## Pt4NbV3 intermetallic [I4/mmm, no. 139], on the lattice of Co4NbV3
optPBE-vdW results
near-Fermi-level density of states (DOS, window half-width ≈ 0.2 eV): 0.684 states/eV per atom

## La2Rh3Ge [R-3m]
vdW-DF3-opt2 results
volume: 18.9 A^3/atom

## WMo2Al intermetallic [Ama2, no. 40]
PBEsol results
remark: without LO-TO splitting
highest phonon wavenumber at q = 0 (without LO–TO splitting): 357 cm⁻¹

## CsNaSeF6 [P312, no. 149], -1% biaxial strain in the (0001) plane
r²SCAN results
lowest optical-branch frequency at the BZ center (negative for an imaginary mode): 42.95 cm⁻¹
average electronic part of the relative permittivity: 2.091
direction-averaged n(0): 1.446
Δn (ne − no): -0.002

## TiW3 intermetallic [C2/m, no. 12]
PBEsol+DMFT results
largest screened d-shell local moment in the paramagnetic phase: 0.113 μ_B
maximum instantaneous local moment of a d shell: 1.585 μ_B
mass enhancement factor: 1.050

## Y2PdSn intermetallic [Amm2, no. 38], on the lattice of Y2PdGe
HSE06 results
calculated bandgap: 0.00 eV

## Sn7C3 (tin carbide) [Imm2, no. 44]
LDA results
remark: doubtful: it includes the strain energy of another functional's geometry
heat of formation: 0.67 eV per atom

## In2Ga2AsSb3 [P-4m2, no. 115]
HSEsol results
remark: without LO-TO splitting
highest phonon wavenumber at q = 0 (without LO–TO splitting): 228 cm⁻¹

## Hf2GaN (hafnium gallium nitride) [P6_3/mmc, no. 194], +0.5% uniaxial strain along [1-100]
r²SCAN results
unit-cell edge length a: 3.216 Å
lattice constant c: 13.81 Å
mass per unit volume: 11.87 g/cm³
average nearest-neighbour interatomic distance: 2.397 Å
shortest bond length from Hf to its first coordination sphere: 2.240 Å
longest Hf–X distance (X = first-shell neighbor): 2.247 Å

## BaMgAu intermetallic [P4/nmm, no. 129]
LDA results
remark: doubtful: it relaxed to a cell whose proportions differ from the given one's by over 8%
volume: 27.3 A^3/atom

## MgTiCuZn intermetallic [F-43m, no. 216], +3% biaxial strain in the (110) plane
PBEsol results
volume: 15.5 A^3/atom

## Hf2TiRh9 [P-3m1]
r2SCAN+SOC results
heat of formation: -0.74 eV per atom

## PtNiAl2 intermetallic [Fm-3m, no. 225]
PBEsol results
near-Fermi-level density of states (DOS, window half-width ≈ 0.2 eV): 0.386 states/eV per atom
Fermi-surface average of vF: 7.975 10⁵ m/s
GH: 48.99 GPa
Young's modulus (Voigt–Reuss–Hill average): 135.2 GPa
C11: 208.1 GPa
C12: 178.5 GPa

## beta-Cu2HgI4 [I-42m, no. 121], +1.5% uniaxial strain along [001]
PBEsol results
ΔE vs. the undeformed cell: 0.352 meV atom⁻¹
uniaxial stress (+ tensile, − compressive): 0.238 GPa

## Ca2LaAlN (calcium lanthanum aluminum nitride) [P4/mmm, no. 123], on the lattice of Ca2LaInN
HSE06 results
near-Fermi-level density of states (DOS, window half-width ≈ 0.2 eV): 0.584 states/eV per atom

## NbSn2 intermetallic [I4/mmm, no. 139]
r2SCAN+rVV10+SOC results
near-Fermi-level density of states (DOS, window half-width ≈ 0.2 eV): 0.355 states/eV per atom
Fermi-surface average of vF: 6.271 10⁵ m/s

## V4PdZn intermetallic [P4/mmm, no. 123]
r²SCAN results
lowest optical-branch frequency at the BZ center (negative for an imaginary mode): 65.16 cm⁻¹

## Hf2CrN3 (hafnium chromium nitride) [Immm, no. 71], +1.5% biaxial strain in the (001) plane, other dimensions held
r²SCAN results
average nearest-neighbour interatomic distance: 2.193 Å
shortest bond length from Cr to its first coordination sphere: 2.197 Å
longest Cr–X distance (X = first-shell neighbor): 2.274 Å

## AlB4N4P [R3m, no. 160]
r²SCAN results
volume: 7.9 A^3/atom

## Ti2IrSi5 [C222]
HISS+SOC results
near-Fermi-level density of states (DOS, window half-width ≈ 0.2 eV): 0.343 states/eV per atom

## Ba2AlNbO6 (barium aluminum niobium oxide) [Fm-3m, no. 225]
HSE06 results
calculated bandgap: 4.50 eV

## PdP2S6 [Pmna]
r²SCAN results
mass per unit volume: 2.919 g/cm³
average nearest-neighbour interatomic distance: 2.069 Å
unit-cell edge length a: 14.89 Å
unit cell dimension b: 5.180 Å
lattice constant c: 5.322 Å
mean shortest distance from S to any other atom: 2.045 Å

## Sr2CdO3 (strontium cadmium oxide) [I4/mmm, no. 139], at 16 GPa
PBEsol results
remark: doubtful
lowest optical-branch frequency at the BZ center (negative for an imaginary mode): 94.31 cm⁻¹

## CoAsS [Pmn21], +2.4% shear strain between [010] and [001]
r²SCAN results
ΔE vs. the undeformed cell: 3.476 meV atom⁻¹
shear stress component: 3.156 GPa